Computed values

Co4B6O13 (I-43m), (1 0 0) surface, outermost layer a half-occupied layer of B, subsurface 2 Co, from the bulk band edges / r²SCAN+U / ionization potential (IP): 7.5 eV
InAl7N8 (Cm), N vacancy, site 4b at 0.03 0.27 0.19 / r²SCAN with HSE06 band edges (remark: further charges may be stable) / (0/-) defect level above the top of the valence band: 4.46 eV / (0/-) defect level below the bottom of the conduction band: 0.07 eV